DFT results

## Mg$_{3}$Ca$_{2}$Li (P6$_{3}$/mmc, #194), spin-orbit: if heavy
phonons alone in r2SCAN, at 300 K results
phonon-limited electrical resistivity at 300 K (r2SCAN, including any spin-orbit correction): 11.68 μΩ·cm
electron λ$_{mfp}$ (300 K, r2SCAN, any SOC correction applied): 12.8 nm

## Cu3BeTe4 (I-42m), spin-orbit: if heavy
the Boltzmann equation for a metal (on r2SCAN's electron-phonon coupling, with PBEsol's spin-orbit correction) results
phonon-limited electrical resistivity at 300 K (r2SCAN, including any spin-orbit correction): 36.58 μΩ·cm
lowest principal value of ρ$_{e}$-ph at 300 K from r2SCAN with any correction for spin-orbit interaction: 35.11 μΩ·cm
ρ$_{max}$/ρ$_{min}$ over directions (r2SCAN, SOC-corrected where applicable): 1.06
electron λ$_{mfp}$ (300 K, r2SCAN, any SOC correction applied): 7.4 nm
electron mean free time in the Drude model at 300 K: 12.0 fs
r2SCAN resistivity of a square wire of width 8 nm at 300 K, including any spin-orbit correction: 67.7 μΩ·cm